{"compound": "AlVO₃", "space_group": "P2₁/m, no. 11", "method": "HSE", "calculated band gap [eV]": 3.51}
{"compound": "Ti₂FeGa₃", "space_group": "P6₃/mmc, no. 194", "method": "r²SCAN", "states at the Fermi level per eV per atom of its element (Ti 3d)": 1.25, "states at the Fermi level per eV per atom of its element (Fe 3d)": 0.83, "states at the Fermi level per eV per atom of its element (Ga 4s)": 0.015, "states at the Fermi level per eV per atom of its element (Ga 4p)": 0.095}
{"compound": "Y₆Sn₂TeSe₃", "space_group": "C2/m, no. 12", "system": "119Sn Mössbauer spectrum", "method": "r2SCAN+rVV10", "isomer shift against CaSnO3 or SnO2 (Sn) [mm/s]": 1.87, "quadrupole splitting (Sn) [mm/s]": -0.02, "field gradient Vzz (Sn) [×10²¹ V/m²]": 0.25, "field gradient's asymmetry (Sn)": 0.20}
{"compound": "Pb(O₂)Br₂", "space_group": "C2/m, no. 12", "method": "r2SCAN+rVV10", "energy above hull [meV/atom]": 37, "cohesive energy [eV/atom]": 2.98, "density [g/cm³]": 4.58, "formation energy with spin-orbit coupling [eV/atom]": -0.566}
{"compound": "Ni₂GaGeO₆", "space_group": "R3, no. 146", "method": "r2SCAN+U", "log moment slope with log volume": 0.41, "hydrostatic bulk modulus [GPa]": 216}
{"compound": "Mg₃Mn₃O₄(BO₃)₂", "space_group": "P1, no. 1", "method": "r2SCAN+U", "calculated band gap [eV]": 0.84}
{"compound": "C₇H₇IN₂O₃", "space_group": "P1̄, no. 2", "method": "r2SCAN+rVV10 shifted to the HSE06 gap", "refractive index at long wavelengths": 2.01, "electronic permittivity": 4.03, "refractive index at 589 nm": 2.33, "birefringence at long wavelengths": 0.839, "birefringence at 589 nm": 1.507, "onset of direct absorption at 1 per μm [eV]": 2.40}
{"compound": "C₁₁H₉F₃RuS", "space_group": "P1̄, no. 2", "method": "r2SCAN+rVV10", "electron density of states mass [m_e]": 13, "effective density of conduction states at 300 K [per cm³]": 1.1e+21, "distance to the next conduction band [eV]": 0.00, "hole mass [m_e]": 9.2, "hole density of states mass [m_e]": 8.5, "effective density of valence states at 300 K [per cm³]": 6.2e+20}
{"compound": "ScZrZn2", "space_group": "P4/mmm", "method": "r²SCAN", "quadrupole coupling size (Zr) [MHz]": 6.78, "highest NQR line (Zr) [MHz]": 2.03, "field gradient Vzz (Zn) [×10²¹ V/m²]": -0.51, "field gradient's asymmetry (Zn)": 0.00, "quadrupole coupling size (Zn) [MHz]": 1.51, "highest NQR line (Zn) [MHz]": 0.452}
{"compound": "Ba₂Ca₃Zn₂", "space_group": "Cmmm, no. 65", "method": "r²SCAN", "nearest neighbours (Ca–Zn) [Å]": 3.16, "nearest neighbours (Ba–Zn) [Å]": 3.50, "nearest neighbours (Ca–Ca) [Å]": 3.89}
{"compound": "Rb₃Ag₂NiCl₈", "space_group": "P3̄m1, no. 164", "method": "r2SCAN+U+rVV10", "states at the Fermi level [per eV per atom]": 0.17}
{"compound": "Sr₂YPuO₆", "space_group": "P2₁/c, no. 14", "method": "r²SCAN", "hole mass (along c) [m_e]": 3.7, "hole mass (along b) [m_e]": 5.7}
{"compound": "Pt₂PdAl", "space_group": "Fmmm, no. 69", "method": "r²SCAN", "unscreened plasma energy of free electrons [eV]": 4.64, "least unscreened plasma energy over polarisations [eV]": 4.36, "lowest plasmon [eV]": 17.73, "sunlight absorbed by an opaque piece [%]": 38, "daylight through a 10 nm film [%]": 15, "width of hyperbolic range [eV]": 0.00}
{"compound": "LaPdZn₃", "space_group": "P6₃/mmc, no. 194", "method": "r²SCAN", "resistivity times mean free path along worst axis [×10⁻¹⁶ Ω m²]": 19.2}
{"compound": "Ca2Sb2O5", "space_group": "Pnma", "method": "r2SCAN + SOC", "valence spin splitting [meV]": 0.00, "valence spin splitting coefficient α [eV Å]": 0.00, "conduction spin splitting [meV]": 0.00, "conduction spin splitting coefficient α [eV Å]": 0.00}
{"compound": "Mg5CuZn", "space_group": "P4/mmm", "method": "r²SCAN", "states at the Fermi level [per eV per atom]": 0.35}